* atomic N adsorbed on Ru(0001) precovered with 1.3 dmpd per nm², 1.59 nm² cell, dmpd: 2,4-dimethylpentadienyl: rev-vdW-DF2 smallest bond length between N of the adsorbate and Ru of the surface 1.92 Å